Simulation summary

cubic LiBaLuTeO6 [F-43m, no. 216] | SevenNet-l3i5 (machine-learned potential) | atomic volume 12.6 A^3/atom
orthorhombic Nb3V2N5 [Amm2, no. 38], +2% (100) biaxial strain | PET-OMat-S (machine-learned potential) | atomic volume 10.5 A^3/atom
tetragonal Ba2ZrPbO6 [P4/mmm, no. 123], -3% (001) biaxial strain | GGA-PBE | atomic volume 15.1 A^3/atom
tetragonal InGa6AlN8 [P-42m, no. 111], +1.2% (001) biaxial strain | GGA-PBE | atomic volume 12.2 A^3/atom